Relaxed structures from a DFT study of Si on Te's site in Bi3SbTe6 (R-3m)

They can include metastable forms and reference structures, such as a clean host or a free molecule. Learned potentials proposed many of the starting structures, and made any amorphous part.

A periodic cell (Bi18Sb6SiTe35), relaxed in r2SCAN+rVV10 with forces of up to 0.12 eV/Å left:
60
Lattice="-4.3691 -2.5225 -10.4233 8.7383 5.045 -10.4233 0 -15.1351 0" pbc="T T T"
Te 4.351 -5.089 -20.791
Sb 4.351 -7.616 -18.732
Bi 4.362 -0.09 -18.709
Te 2.234 -6.357 -17.068
Te 4.372 -10.106 -16.962
Te 4.399 -2.58 -17.004
Te 2.325 1.32 -16.771
Si 4.095 2.342 -15.049
Te -0.071 -12.702 -14.192
Te 2.247 -8.806 -14.198
Te 0.039 -5.082 -14.185
Te 2.095 -1.308 -14.185
Te 6.621 -1.255 -14.195
Te 6.498 -8.841 -14.099
Te 4.362 -5.141 -14.12
Bi 2.392 -11.514 -12.953
Bi 4.353 0.226 -12.95
Bi -2.157 -11.353 -12.381
Bi 0.014 -7.604 -12.409
Sb 4.378 -7.603 -12.39
Bi -2.111 -3.849 -12.44
Bi 2.218 -3.793 -12.385
Bi 6.548 -3.79 -12.41
Sb -0.027 -0.038 -12.418
Bi 6.712 3.848 -12.193
Te -2.181 -13.927 -10.391
Te 0.064 -10.149 -10.403
Te 4.368 -10.139 -10.373
Te 6.54 -6.352 -10.388
Te -2.211 -6.334 -10.387
Te 2.16 -6.334 -10.376
Te -4.357 -2.541 -10.408
Te -0.021 -2.528 -10.391
Te 4.368 -2.468 -10.408
Te 6.527 1.249 -10.374
Te 2.223 1.258 -10.336
Sb 4.2 2.4 -8.492
Bi -0.01 -12.644 -8.381
Bi -2.128 -8.927 -8.422
Bi 4.332 -4.982 -8.427
Bi 2.178 -1.292 -8.382
Bi 2.203 -8.841 -8.336
Bi 6.494 -8.825 -8.285
Sb -0.031 -5.079 -8.317
Bi 6.574 -1.278 -8.331
Bi -2.131 -1.256 -8.195
Te 2.22 -11.426 -6.658
Te 4.343 0.034 -6.655
Te -2.252 -11.426 -6.633
Te 0.006 -7.539 -6.648
Te 4.355 -7.547 -6.587
Te 2.101 -3.846 -6.638
Te -2.169 -3.815 -6.544
Te 0.032 -0.009 -6.526
Te 0.009 -10.07 -3.761
Te 2.119 -6.303 -3.699
Te -0.014 -2.606 -3.671
Te 2.267 1.284 -3.71
Bi 0 -12.556 -2.019
Sb 0 -5.065 -1.969

A periodic cell (Bi18Sb6SiTe35, charge +2), relaxed in r2SCAN+rVV10 with forces of up to 0.13 eV/Å left:
60
Lattice="-4.3691 -2.5225 -10.4233 8.7383 5.045 -10.4233 0 -15.1351 0" pbc="T T T"
Te 4.369 2.499 -20.838
Te 4.366 -5.077 -20.743
Sb 4.36 -7.399 -18.92
Bi 4.416 -0.06 -18.676
Te 2.263 -6.323 -17.049
Te 4.435 -2.553 -16.976
Te 2.251 -13.771 -16.92
Te 4.326 -10.189 -16.926
Si 4.139 -12.477 -15.528
Te -0.007 -12.677 -14.179
Te 2.244 -8.797 -14.165
Te 0.031 -5.067 -14.205
Te 6.494 -8.834 -14.089
Te 4.358 -5.112 -14.148
Te 2.183 -1.189 -14.074
Te 6.601 -1.215 -14.112
Bi 2.474 -11.478 -12.98
Bi -2.085 -3.797 -12.457
Bi 6.604 -3.823 -12.514
Bi -2.119 -11.36 -12.402
Bi 0.021 -7.58 -12.361
Sb 4.379 -7.556 -12.408
Bi 2.162 -3.822 -12.409
Sb 0.01 -0.026 -12.416
Bi 6.69 -11.253 -12.202
Bi 4.39 -0.164 -12.222
Te -2.199 -13.892 -10.353
Te 0.079 -10.133 -10.4
Te 4.345 -10.09 -10.387
Te -2.174 -6.294 -10.358
Te 6.525 -6.289 -10.404
Te -0.011 -2.503 -10.394
Te 4.386 -2.502 -10.413
Te 2.209 -13.834 -10.334
Te 2.156 -6.269 -10.35
Te 6.584 1.27 -10.307
Sb 4.217 -12.693 -8.502
Bi -2.087 -8.836 -8.425
Bi 6.467 -8.832 -8.43
Bi -0.056 -12.602 -8.306
Bi 2.161 -8.851 -8.317
Sb -0.027 -5.045 -8.334
Bi 2.167 -1.259 -8.314
Bi 4.344 -5.113 -8.218
Bi -2.142 -1.253 -8.195
Bi 6.585 -1.213 -8.245
Te -2.278 -11.371 -6.654
Te 2.23 -11.397 -6.642
Te 0.014 -7.479 -6.637
Te 2.113 -3.817 -6.59
Te 4.345 0.104 -6.629
Te 0.015 -15.119 -6.507
Te 4.365 -7.6 -6.547
Te -2.227 -3.758 -6.464
Te 0.055 -10.099 -3.795
Te 2.141 -6.285 -3.702
Te -0.017 -2.563 -3.696
Te 2.279 1.311 -3.702
Sb 0.027 -4.993 -2.068
Bi 0.012 -12.554 -1.994

A periodic cell (Bi18Sb6SiTe35, charge +4), relaxed in r2SCAN+rVV10:
60
Lattice="-4.3691 -2.5225 -10.4233 8.7383 5.045 -10.4233 0 -15.1351 0" pbc="T T T"
Te 4.393 -5.074 -20.785
Sb 4.371 -7.409 -18.999
Bi 4.368 -0.059 -18.835
Te 2.284 -6.33 -17.062
Te 2.27 -13.823 -17.044
Te 4.36 -10.216 -16.975
Te 4.357 -2.505 -16.968
Si 4.313 -12.609 -15.728
Te 0.001 -5.028 -14.279
Te 2.245 -8.816 -14.156
Te 6.508 -8.833 -14.152
Te 4.361 -5.113 -14.183
Te 0.039 -12.673 -14.131
Te 2.156 -1.201 -14.121
Te 6.593 -1.211 -14.149
Bi -2.22 -11.356 -12.491
Sb 4.439 -7.585 -12.527
Bi -0.001 -7.531 -12.516
Bi -2.115 -3.81 -12.471
Bi 2.158 -3.821 -12.483
Bi 6.592 -3.802 -12.52
Sb -0.025 -0.021 -12.483
Bi 2.056 -11.269 -12.33
Bi 4.375 -0.164 -12.302
Bi 6.656 3.841 -12.262
Te 0.036 -10.112 -10.469
Te 4.373 -2.497 -10.455
Te 8.689 5.018 -10.475
Te -2.203 -13.881 -10.385
Te 4.37 -10.066 -10.364
Te -2.163 -6.337 -10.417
Te 6.535 -6.274 -10.422
Te -0.013 -2.534 -10.389
Te 6.583 1.251 -10.354
Te 2.167 -6.276 -10.346
Te 2.194 1.264 -10.323
Sb 0.146 -5.13 -8.572
Sb 4.23 2.437 -8.547
Bi 6.494 -8.801 -8.431
Bi -2.101 -16.34 -8.304
Bi -0.044 -12.602 -8.294
Bi 2.188 -8.871 -8.266
Bi 2.17 -1.309 -8.297
Bi 6.526 -1.246 -8.267
Bi -2.222 -8.764 -8.245
Bi 4.408 -5.118 -8.226
Te -2.287 -11.378 -6.65
Te 2.255 -11.429 -6.645
Te 0.03 -7.475 -6.647
Te 2.112 -3.862 -6.646
Te 4.341 0.096 -6.647
Te 4.38 -7.605 -6.54
Te -2.334 -3.695 -6.506
Te 0.022 0.013 -6.541
Te 0.015 -10.099 -3.856
Te 2.12 -6.281 -3.761
Te -0.025 -2.564 -3.728
Te 2.256 1.296 -3.743
Sb 0.017 -4.981 -2.094
Bi 0.017 -12.542 -2.05

A periodic cell (Bi36Sb12SiTe71, charge +4), relaxed in r2SCAN+rVV10:
120
Lattice="-4.3691 -12.6126 10.4233 -13.1074 2.5225 10.4233 -13.1074 -2.5225 -10.4233" pbc="T T T"
Te -15.174 -3.715 -6.584
Te -11.057 -3.688 -6.607
Si -13.118 -2.51 -5.353
Te -15.301 -6.246 -3.793
Te -17.444 -2.562 -3.79
Te -8.744 -2.579 -3.754
Te -10.886 -6.233 -3.741
Sb -17.411 -5.008 -2.216
Bi -15.31 -8.889 -2.147
Sb -8.799 -5.09 -2.089
Bi -6.526 -1.273 -2.137
Bi -19.719 -1.248 -2.143
Bi -13.093 -5.156 -1.858
Bi -15.367 -1.175 -1.901
Bi -10.827 -1.191 -1.933
Te -15.267 -11.329 -0.062
Te -13.108 -7.515 -0.088
Te -17.423 -0.042 -0.101
Te -8.804 -0.042 -0.098
Te -17.464 -7.589 0.038
Te -19.677 -3.764 0.048
Te -15.319 -3.808 0.024
Te -10.912 -3.792 0.022
Te -13.108 0 0.013
Te -4.397 -0.005 -0.018
Te -6.521 -3.759 0.072
Sb -17.474 -9.903 1.805
Sb -21.692 -2.618 1.812
Sb -4.517 -2.623 1.849
Bi -19.692 -13.87 1.924
Bi -15.313 -13.883 1.907
Bi -21.846 -10.07 1.998
Bi -24.039 -6.309 2.015
Bi -26.227 -2.575 1.961
Sb -13.099 -2.513 2.027
Bi -13.112 -10.15 2.115
Bi -6.567 -6.36 2.061
Bi -19.666 -6.308 2.073
Bi -10.893 -6.297 2.066
Bi -15.28 -6.248 2.109
Bi -17.419 -2.538 2.111
Bi -8.774 -2.542 2.125
Te -24.091 -8.867 3.721
Te -19.595 -8.885 3.701
Te -15.376 -8.875 3.72
Te -10.876 -8.886 3.742
Te -6.628 -8.907 3.744
Te -21.85 -4.958 3.701
Te -4.392 -4.993 3.714
Te -19.722 -1.308 3.72
Te -6.51 -1.311 3.731
Te -17.489 -12.754 3.784
Te -21.834 -12.604 3.792
Te -13.142 -12.641 3.814
Te -8.754 -5.071 3.839
Te -26.209 -5.046 3.784
Te -13.102 -4.975 3.776
Te -15.222 -1.284 3.773
Te -11.02 -1.288 3.776
Te -17.481 -5.05 3.851
Te -4.371 -7.572 6.546
Te -24.079 -11.317 6.603
Te -10.856 -11.313 6.632
Te -6.606 -11.324 6.642
Te -26.196 -7.618 6.604
Te -21.826 -7.56 6.566
Te -13.106 -7.548 6.57
Te -6.493 -3.749 6.627
Te -17.46 -0.017 6.559
Te -8.747 -0.009 6.552
Te -19.589 -11.364 6.682
Te -15.35 -11.336 6.677
Te -17.474 -7.642 6.666
Te -8.739 -7.628 6.652
Te -19.715 -3.755 6.653
Te -15.234 -3.755 6.659
Te -10.978 -3.757 6.663
Te -13.112 -0.063 6.652
Sb -26.221 -10.101 8.333
Bi -21.853 -10.052 8.334
Bi -4.38 -10.091 8.326
Bi -13.115 -10.041 8.331
Bi -6.566 -6.323 8.319
Bi -17.486 -2.543 8.332
Bi -8.76 -2.525 8.328
Bi -15.326 1.241 8.332
Bi -10.923 1.245 8.326
Sb -17.482 -10.095 8.397
Sb -8.759 -10.102 8.361
Bi -23.996 -6.372 8.35
Bi -19.666 -6.328 8.384
Bi -15.292 -6.34 8.37
Bi -10.951 -6.33 8.383
Sb -13.127 -2.544 8.369
Te -26.192 -12.594 10.364
Te -10.937 -8.854 10.397
Te -24.029 -8.83 10.373
Te -19.676 -8.841 10.401
Te -15.294 -8.842 10.404
Te -6.551 -8.834 10.398
Te -21.859 -5.048 10.411
Te -17.485 -5.047 10.41
Te -13.108 -5.046 10.408
Te -8.72 -5.042 10.396
Te -15.298 -1.263 10.425
Te -10.914 -1.255 10.408
Sb -21.845 -7.574 12.405
Bi -17.467 -7.569 12.448
Sb -13.106 -7.557 12.415
Bi -24.078 -11.336 12.531
Bi -19.633 -11.325 12.483
Bi -15.307 -11.318 12.497
Bi -10.862 -11.304 12.535
Bi -15.279 -3.792 12.467
Te -17.489 -10.084 14.235
Te -21.865 -10.032 14.159
Te -13.116 -10.019 14.173
Te -15.242 -6.355 14.163
Te -15.236 -8.797 17.052
Te -17.476 -10.089 20.802

A periodic cell (Bi18Sb6SiTe35), relaxed in r2SCAN+rVV10:
60
Lattice="-4.3691 -2.5225 -10.4233 8.7383 5.045 -10.4233 0 -15.1351 0" pbc="T T T"
Te 4.394 2.521 -20.774
Sb 4.381 -7.545 -18.826
Bi 4.281 0.02 -18.689
Te 2.045 -13.909 -17.105
Te 4.29 -9.939 -17.092
Te 2.268 -6.298 -17.075
Te 4.399 -2.556 -17.04
Te 5.892 1.634 -16.391
Te 0.008 -12.708 -14.261
Te 2.247 -8.781 -14.29
Te 6.545 -8.821 -14.237
Te 4.383 -5.108 -14.191
Te 0.005 -5.03 -14.204
Te 6.649 -1.254 -14.231
Te 2.164 -1.235 -14.2
Si 4.588 2.42 -14.225
Bi 2.393 -11.463 -12.918
Bi 4.454 0.109 -12.659
Sb 4.469 -7.614 -12.583
Bi 6.536 3.679 -12.622
Bi -0.017 -7.572 -12.47
Bi 6.6 -3.766 -12.484
Bi -2.139 -11.37 -12.437
Bi -2.155 -3.787 -12.438
Bi 2.203 -3.736 -12.436
Sb 0.081 -0.018 -12.427
Te 0.055 -10.135 -10.458
Te 4.38 -10.122 -10.456
Te -2.176 -6.331 -10.477
Te 2.212 1.259 -10.477
Te -2.189 -13.941 -10.379
Te 2.167 -6.295 -10.357
Te 6.535 -6.311 -10.437
Te 0.01 -2.507 -10.437
Te 4.395 -2.547 -10.395
Te 6.641 1.295 -10.377
Bi -2.122 -8.864 -8.468
Bi 6.482 -8.847 -8.477
Sb 0.244 -5.17 -8.523
Bi 2.166 -1.236 -8.451
Bi 0.015 -12.672 -8.423
Bi 2.261 -8.919 -8.384
Bi 4.446 -5.011 -8.378
Bi 6.574 -1.226 -8.376
Sb 4.349 2.49 -8.445
Bi -2.329 -16.385 -8.208
Te -2.197 -11.372 -6.707
Te 2.248 -11.431 -6.68
Te 0.061 -7.547 -6.745
Te 2.139 -3.836 -6.71
Te 4.366 0.052 -6.698
Te 4.375 -7.59 -6.615
Te 0.024 0.007 -6.596
Te 0.032 -10.119 -3.784
Te 0.063 -2.579 -3.784
Te 2.153 -6.313 -3.748
Te 2.266 1.279 -3.739
Bi 0.059 -12.635 -2.027
Sb 0.061 -5.048 -2.022
Te 0.026 -7.562 -0.047

A periodic cell (Bi18Sb6SiTe35, charge +4), relaxed in HSE06:
60
Lattice="-4.3691 -2.5225 -10.4233 8.7383 5.045 -10.4233 0 -15.1351 0" pbc="T T T"
Sb 4.385 -7.378 -18.962
Bi 4.265 -0.06 -18.751
Te 4.409 -10.126 -17.18
Te 2.268 -6.354 -17.146
Te 2.091 1.166 -17.099
Te 4.35 -2.564 -17.01
Si 4.364 -10.443 -14.622
Te 4.384 -5.155 -14.159
Te -0.012 -5.105 -14.244
Te 6.582 -1.282 -14.156
Te 0.032 -12.703 -14.141
Te 2.322 -8.852 -14.147
Te 6.423 -8.859 -14.149
Te 2.168 -1.282 -14.15
Bi -2.208 -11.373 -12.536
Bi 2.167 -3.886 -12.53
Bi 6.617 -3.861 -12.534
Bi -2.124 -3.789 -12.525
Sb 0.052 -0.04 -12.496
Bi 2.06 -11.314 -12.33
Bi -0.164 -7.492 -12.329
Sb 4.41 -7.48 -12.289
Bi 4.364 -0.254 -12.285
Bi 6.645 3.816 -12.282
Te -2.171 -13.908 -10.484
Te 0.041 -10.169 -10.482
Te -2.181 -6.339 -10.466
Te 4.377 -2.554 -10.485
Te 8.681 4.962 -10.484
Te -4.334 -10.145 -10.384
Te 4.376 -10.092 -10.375
Te 2.213 -6.335 -10.445
Te 6.536 -6.348 -10.449
Te 0.003 -2.589 -10.425
Te 2.181 1.229 -10.41
Te 6.57 1.236 -10.402
Bi 6.438 -8.939 -8.368
Sb 0.003 -5.074 -8.389
Bi -2.024 -1.373 -8.358
Bi 2.186 -1.321 -8.37
Sb 4.336 2.435 -8.432
Bi 0.046 -12.663 -8.318
Bi 2.165 -8.867 -8.33
Bi -2.233 -8.788 -8.287
Bi 4.355 -5.195 -8.271
Bi 6.531 -1.281 -8.345
Te -2.258 -11.41 -6.732
Te 2.244 -11.435 -6.668
Te 0.013 -7.528 -6.651
Te -2.098 -3.887 -6.731
Te 2.128 -3.855 -6.672
Te 4.359 0.032 -6.676
Te 4.341 -7.648 -6.563
Te 0.027 -0.066 -6.621
Te 0.038 -10.16 -3.829
Te 2.106 -6.272 -3.756
Te -0.026 -2.61 -3.736
Te 2.283 1.299 -3.737
Sb -0.027 -5.021 -2.147
Bi 0.172 -12.533 -1.91

A periodic cell (Bi18Sb6SiTe35, charge +3, net moment 1 μB), relaxed in HSE06:
60
Lattice="-4.3691 -2.5225 -10.4233 8.7383 5.045 -10.4233 0 -15.1351 0" pbc="T T T"
Sb 4.368 -7.535 -18.778
Bi 4.484 -0.072 -18.829
Te 2.188 -13.841 -17.233
Te 4.398 -9.988 -17.135
Te 2.287 -6.32 -17.092
Te 4.395 -2.505 -17.026
Si 2.528 1.456 -14.634
Te 0.14 -12.716 -14.167
Te 6.523 -8.795 -14.152
Te 0.049 -5.056 -14.23
Te 4.372 -5.117 -14.171
Te 2.277 -8.796 -14.141
Te 6.621 -1.196 -14.131
Te 2.164 -1.14 -14.122
Bi 6.587 -3.775 -12.556
Bi 0.033 -7.575 -12.517
Sb 4.427 -7.557 -12.486
Bi -2.128 -3.829 -12.502
Bi 2.241 -11.301 -12.403
Bi 2.188 -3.943 -12.355
Bi -2.306 -11.233 -12.303
Bi 6.676 -11.236 -12.283
Sb -0.089 -0.066 -12.315
Bi 4.416 -0.131 -12.264
Te -2.159 -13.876 -10.453
Te -4.335 -10.063 -10.456
Te 4.4 -2.466 -10.473
Te 0.05 -10.088 -10.416
Te 4.363 -10.052 -10.406
Te -2.148 -6.3 -10.413
Te 2.222 -6.278 -10.435
Te 6.57 -6.252 -10.426
Te 0.004 -2.496 -10.448
Te 6.577 1.271 -10.388
Te 2.212 -13.84 -10.342
Sb 4.25 -12.655 -8.501
Bi -2.168 -8.84 -8.365
Bi 6.558 -8.689 -8.443
Sb 0.02 -5.068 -8.361
Bi -0.037 -12.605 -8.345
Bi 2.191 -8.871 -8.304
Bi 4.367 -5.105 -8.291
Bi 2.149 -1.274 -8.345
Bi -2.116 -1.222 -8.304
Bi 6.539 -1.179 -8.273
Te 2.238 -11.397 -6.671
Te 0.019 -7.469 -6.661
Te -2.084 -3.799 -6.701
Te 4.343 0.109 -6.684
Te 0.006 -15.123 -6.586
Te -2.241 -11.373 -6.639
Te 4.387 -7.553 -6.599
Te 2.14 -3.808 -6.646
Te 0.054 -10.033 -3.814
Te 2.266 -13.823 -3.687
Te 2.119 -6.247 -3.724
Te -0.005 -2.544 -3.728
Bi 0.003 -12.525 -2.071
Sb 0.026 -4.977 -2.053
Te -0.028 -15.141 -0.071

A periodic cell (Bi18Sb6SiTe35, charge +2), relaxed in HSE06 with forces of up to 0.12 eV/Å left:
60
Lattice="-4.3691 -2.5225 -10.4233 8.7383 5.045 -10.4233 0 -15.1351 0" pbc="T T T"
Sb 4.369 -7.507 -18.855
Bi 4.305 -0.067 -18.654
Te 4.285 -9.888 -17.117
Te 2.292 -6.309 -17.1
Te 4.411 -2.571 -17.04
Te 2.139 -13.867 -16.898
Te 5.979 1.709 -16.33
Si 3.777 1.965 -15.038
Te 2.234 -8.773 -14.254
Te 0.012 -12.69 -14.23
Te 0.043 -5.066 -14.174
Te 2.065 -1.382 -14.226
Te 6.632 -1.263 -14.217
Te 6.535 -8.808 -14.149
Te 4.364 -5.116 -14.135
Bi 2.419 -11.462 -13.048
Bi 4.293 0.046 -12.968
Sb 4.462 -7.617 -12.563
Bi -2.087 -3.832 -12.453
Bi 6.58 -3.76 -12.463
Sb 0 -0.054 -12.458
Bi -2.162 -11.331 -12.382
Bi -0.044 -7.595 -12.447
Bi 2.188 -3.795 -12.37
Bi 6.762 3.896 -12.204
Te -2.195 -6.323 -10.458
Te -2.175 -13.945 -10.41
Te 0.071 -10.144 -10.447
Te 4.369 -10.123 -10.422
Te 6.527 -6.335 -10.42
Te -0.01 -2.491 -10.412
Te 4.397 -2.477 -10.421
Te 2.266 1.292 -10.36
Te 2.153 -6.309 -10.306
Te 6.66 1.337 -10.254
Bi -2.104 -8.891 -8.474
Sb 0.27 -5.198 -8.51
Sb 4.188 2.38 -8.525
Bi -0.013 -12.624 -8.404
Bi 6.447 -8.767 -8.423
Bi 4.452 -4.968 -8.402
Bi 2.159 -1.295 -8.449
Bi 2.249 -8.932 -8.323
Bi 6.574 -1.242 -8.329
Bi -2.251 -16.305 -8.043
Te 2.211 -11.46 -6.677
Te -2.242 -11.393 -6.715
Te 0.075 -7.56 -6.743
Te 2.162 -3.852 -6.718
Te 4.328 0.036 -6.717
Te 0.023 -15.106 -6.571
Te 4.368 -7.551 -6.632
Te 0.038 -10.055 -3.769
Te 2.114 -6.284 -3.704
Te 0.052 -2.538 -3.675
Te 2.301 1.321 -3.709
Bi 0.057 -12.52 -2.044
Sb 0.055 -5.006 -2.003
Te 0.006 -15.128 -0.036
Te 0.017 -7.549 -0.036

A periodic cell (Bi18Sb6SiTe35, charge +1, net moment 1 μB), relaxed in HSE06 with forces of up to 0.10 eV/Å left:
60
Lattice="-4.3691 -2.5225 -10.4233 8.7383 5.045 -10.4233 0 -15.1351 0" pbc="T T T"
Sb 4.36 -7.563 -18.807
Bi 4.319 -0.094 -18.822
Te 2.262 -6.329 -17.117
Te 4.402 -2.558 -17.08
Te 4.346 -10.015 -17.045
Te 2.33 1.297 -16.893
Si 4.253 2.178 -15.341
Te 2.243 -8.799 -14.154
Te 0.022 -5.03 -14.19
Te 2.091 -1.311 -14.246
Te 6.638 -1.277 -14.231
Te 0.042 -12.667 -14.149
Te 6.488 -8.781 -14.106
Te 4.347 -5.102 -14.108
Bi 4.365 0.243 -13.187
Bi 2.306 -11.353 -12.617
Sb -0.022 -15.133 -12.488
Bi -0.024 -7.56 -12.478
Sb 4.412 -7.564 -12.48
Bi -2.129 -3.822 -12.456
Bi -2.16 -11.339 -12.42
Bi 6.563 -3.782 -12.402
Bi 2.189 -3.745 -12.39
Bi 6.677 -11.242 -12.218
Te -2.165 -13.898 -10.451
Te 0.109 -10.14 -10.488
Te 8.7 -10.093 -10.465
Te -4.36 -10.108 -10.42
Te 4.356 -10.097 -10.382
Te -2.201 -6.321 -10.438
Te 6.538 -6.323 -10.411
Te -0.042 -2.514 -10.404
Te 4.363 -2.472 -10.419
Te 6.549 1.274 -10.374
Te 2.089 -6.279 -10.307
Te 2.24 1.276 -10.332
Sb 4.187 2.385 -8.533
Bi 0.009 -12.627 -8.413
Bi -2.152 -8.884 -8.419
Sb 0.098 -5.132 -8.439
Bi 4.388 -4.96 -8.448
Bi 2.142 -1.322 -8.395
Bi 6.556 -1.261 -8.369
Bi 2.225 -8.865 -8.317
Bi 6.501 -8.784 -8.291
Bi -2.181 -16.366 -8.189
Te -2.266 -11.395 -6.691
Te 2.218 -11.438 -6.684
Te 0.026 -7.517 -6.704
Te 2.123 -3.849 -6.694
Te 4.324 0.03 -6.719
Te 0 -15.12 -6.587
Te 4.357 -7.538 -6.61
Te -2.362 -3.697 -6.45
Te 0.011 -10.051 -3.766
Te 2.275 -13.816 -3.716
Te 2.11 -6.271 -3.726
Te -0.025 -2.563 -3.683
Bi 0.033 -12.504 -2.04
Sb 0.002 -5.019 -2.03

A periodic cell (Bi18Sb6SiTe35), relaxed in HSE06:
60
Lattice="-4.3691 -2.5225 -10.4233 8.7383 5.045 -10.4233 0 -15.1351 0" pbc="T T T"
Te 4.387 -12.587 -20.768
Te 4.372 -5.079 -20.764
Sb 4.379 -7.254 -18.947
Bi 4.309 -0.062 -18.923
Te 2.236 -6.24 -17.195
Te 4.344 -2.501 -17.072
Te 2.063 1.145 -17.132
Te 4.358 -10.924 -16.363
Te 6.627 -1.214 -14.271
Te 0.021 -12.648 -14.179
Si 4.393 -12.365 -14.191
Te 6.526 -8.752 -14.184
Te 2.249 -8.749 -14.211
Te 4.347 -5.079 -14.154
Te -0.005 -5.001 -14.164
Te 2.11 -1.192 -14.243
Bi 4.378 0.237 -12.926
Bi 2.318 -11.321 -12.661
Bi 6.462 -11.302 -12.618
Bi 0.037 -7.539 -12.483
Bi 6.53 -3.807 -12.462
Sb 0.029 -15.048 -12.424
Bi -2.122 -11.37 -12.427
Sb 4.402 -7.505 -12.44
Bi -2.17 -3.718 -12.436
Bi 2.203 -3.73 -12.428
Te 2.187 -13.85 -10.474
Te 2.206 -6.287 -10.486
Te 6.534 -6.283 -10.493
Te 4.358 -2.462 -10.454
Te -2.159 -13.874 -10.446
Te -0.018 -10.053 -10.391
Te 4.452 -10.028 -10.369
Te -2.206 -6.319 -10.44
Te -0.062 -2.487 -10.378
Te 6.533 1.293 -10.449
Bi 0.015 -12.648 -8.465
Bi 4.369 -4.968 -8.481
Sb 4.323 -12.619 -8.445
Bi -2.104 -8.762 -8.386
Bi 2.22 -8.828 -8.382
Sb 0.028 -5.053 -8.407
Bi 2.144 -1.215 -8.429
Bi 6.5 -1.128 -8.389
Bi 6.514 -8.944 -8.259
Bi -2.251 -1.425 -8.194
Te 2.234 -11.381 -6.728
Te -2.256 -11.338 -6.743
Te 0.051 -7.484 -6.673
Te -2.07 -3.946 -6.692
Te 2.148 -3.789 -6.74
Te 4.328 0.11 -6.699
Te 4.346 -7.538 -6.646
Te 0.024 0.007 -6.63
Te 0.006 -2.545 -3.794
Te 2.256 -13.814 -3.71
Te 0.014 -10.09 -3.744
Te 2.122 -6.262 -3.744
Sb 0.011 -4.925 -2.169
Bi 0.014 -12.585 -2.014

A periodic cell (Bi18Sb6SiTe35, charge -1, net moment 1 μB), relaxed in HSE06:
60
Lattice="-4.3691 -2.5225 -10.4233 8.7383 5.045 -10.4233 0 -15.1351 0" pbc="T T T"
Te 4.373 -5.073 -20.832
Te 4.348 2.51 -20.807
Bi 4.337 -0.03 -18.806
Sb 4.35 -7.577 -18.738
Te 4.361 -10.068 -17.052
Te 2.23 -6.324 -17.116
Te 4.365 -2.543 -17.08
Te 2.167 1.25 -17.066
Si 4.369 2.521 -14.279
Te 0.011 -12.695 -14.172
Te 2.256 -8.786 -14.178
Te 6.474 -8.793 -14.158
Te -0.011 -5.033 -14.161
Te 2.12 -1.214 -14.173
Te 6.628 -1.224 -14.181
Te 4.356 -5.122 -14.116
Bi 2.361 -11.426 -12.724
Bi 4.395 0.188 -12.731
Bi 6.377 3.68 -12.732
Bi -2.154 -11.356 -12.43
Bi 0.011 -7.573 -12.445
Sb 4.373 -7.571 -12.402
Bi -2.192 -3.78 -12.419
Bi 2.195 -3.756 -12.428
Bi 6.555 -3.773 -12.44
Sb 0.039 0.023 -12.409
Te -2.187 -13.889 -10.414
Te 0.005 -10.104 -10.418
Te 4.374 -10.093 -10.406
Te -2.19 -6.325 -10.42
Te 2.158 -6.29 -10.406
Te 6.535 -6.302 -10.419
Te -0.014 -2.518 -10.411
Te 4.359 -2.513 -10.414
Te 2.218 1.278 -10.388
Te 6.556 1.266 -10.411
Bi 0.015 -12.665 -8.421
Bi -2.151 -8.869 -8.419
Bi 2.226 -8.849 -8.423
Bi 6.511 -8.841 -8.377
Bi 4.35 -4.995 -8.425
Bi -2.266 -1.308 -8.393
Bi 2.144 -1.226 -8.413
Bi 6.556 -1.217 -8.421
Sb 4.37 2.522 -8.376
Sb -0.02 -5.056 -8.311
Te -2.24 -11.396 -6.691
Te 2.249 -11.395 -6.709
Te 4.349 -7.563 -6.654
Te 0.007 -7.52 -6.691
Te 2.117 -3.81 -6.688
Te -0.016 -0.008 -6.653
Te 4.364 0.075 -6.707
Te -2.174 -3.8 -6.626
Te 0.004 -10.105 -3.738
Te 2.114 -6.279 -3.696
Te -0.008 -2.607 -3.735
Te 2.259 1.304 -3.672
Bi -0.002 -12.621 -1.999
Sb -0.001 -5.038 -1.978

A periodic cell (Bi18Sb6SiTe35, charge -2), relaxed in HSE06:
60
Lattice="-4.3691 -2.5225 -10.4233 8.7383 5.045 -10.4233 0 -15.1351 0" pbc="T T T"
Te 4.37 -5.066 -20.83
Te 4.358 2.513 -20.809
Bi 4.335 -0.031 -18.807
Sb 4.346 -7.598 -18.746
Te 4.362 -10.059 -17.054
Te 2.234 -6.332 -17.115
Te 4.365 -2.533 -17.075
Te 2.144 1.237 -17.083
Si 4.394 2.536 -14.388
Te 0.022 -12.706 -14.16
Te 2.276 -8.793 -14.173
Te 6.461 -8.79 -14.155
Te 0.004 -5.039 -14.154
Te 2.116 -1.198 -14.16
Te 6.631 -1.203 -14.171
Te 4.361 -5.1 -14.114
Bi 2.454 -11.466 -12.715
Bi 4.404 0.289 -12.715
Bi 6.336 3.656 -12.707
Bi -2.13 -11.365 -12.429
Bi 0.037 -7.573 -12.442
Sb 4.381 -7.566 -12.423
Bi -2.202 -3.786 -12.425
Bi 6.568 -3.752 -12.44
Bi 2.202 -3.731 -12.43
Sb 0.039 0.022 -12.415
Te -2.19 -13.891 -10.409
Te 0 -10.098 -10.396
Te 4.374 -10.093 -10.403
Te -2.185 -6.314 -10.415
Te 2.169 -6.297 -10.409
Te 6.548 -6.306 -10.415
Te -0.016 -2.522 -10.409
Te 4.363 -2.519 -10.396
Te 2.194 1.266 -10.4
Te 6.554 1.264 -10.402
Bi 0.013 -12.658 -8.414
Bi -2.148 -8.879 -8.431
Bi 2.216 -8.839 -8.415
Bi 6.512 -8.846 -8.384
Bi 4.344 -4.991 -8.433
Bi -2.262 -1.309 -8.398
Bi 2.151 -1.229 -8.413
Bi 6.562 -1.231 -8.413
Sb 4.368 2.52 -8.382
Sb -0.036 -5.05 -8.325
Te -2.24 -11.39 -6.692
Te 2.243 -11.39 -6.703
Te 4.36 -7.569 -6.653
Te 0.003 -7.514 -6.692
Te 2.125 -3.815 -6.693
Te 4.365 0.07 -6.702
Te -2.158 -3.809 -6.63
Te -0.015 -0.009 -6.649
Te 0.008 -10.092 -3.731
Te 2.134 -6.288 -3.69
Te -0.011 -2.625 -3.731
Te 2.234 1.288 -3.681
Bi -0.009 -12.63 -2.003
Sb 0.008 -5.039 -1.999
